Simulation summary

- antipolar orthorhombic Hf$_{0.5}$Zr$_{0.5}$O$_{2}$ (Pbca) with 3.12 cat.% Y, 3.12 cat.% Ga and charge-compensating oxygen vacancies (1.56% of O sites), zero external stress, random alloy modelled by one Hf$_{15}$Zr$_{15}$YGaO$_{63}$ SQS: LDA (remark: not checked against measurements) shortest edge length of the pseudo-cubic unit cell 4.974 Å, intermediate axis length of the pseudocubic unit cell 5.028 Å, largest pseudocubic lattice parameter 5.188 Å
- gallium nitride, B in an interstitial position, 1×10²⁰ cm⁻³ of defects in the +3 charge state, neglecting phonon-carrier scattering: r²SCAN + T-matrix and Boltzmann transport (remark: this method missed its lab check on dopants that give free carriers; the defect's scattering is probably a little low) κ$_{L}$ (⊥ c, 300 K) 67.4 W m⁻¹ K⁻¹, c-axis lattice thermal conductivity κ$_{L}$ at room temperature 72.2 W m⁻¹ K⁻¹
- the gas-phase ion-pair formation e⁻ + CH2=CMeCOOMe → CH3C(CH2)CO⁺ + OCH3⁻ + e⁻, parent molecule: methyl methacrylate: ωB97M-V//ωB97X-D3(BJ) (remark: not checked against measurements) thermochemical threshold E$_{th}$(0 K) 9.36 eV
- gaseous SbOF2⁺, triplet, cation of: difluorooxoantimony: ωB97X-D3(BJ) (remark: a ground state's spin is unsure) energy of zero-point vibrations 0.131 eV